First-principles data

Sc segregated at the Σ9 (221)[1-10] symmetric tilt grain boundary in bcc Mo, Mo substitutional site, 1.1 Å off the boundary plane, 1 solute/0.89 nm² / r²SCAN (remark: this method missed its lab check) / solute segregation energy, referenced to a substitutional site in bulk Mo (negative values favour segregation) -0.35 eV